DFT results

[r2SCAN meta-GGA] SbNTeO7 [C2]: magnetization M = 0.00 μB/atom
[r2SCAN meta-GGA] orthorhombic YFeRuB2 [Fdd2, orthorhombic]: magnetization M = 0.00 μB/atom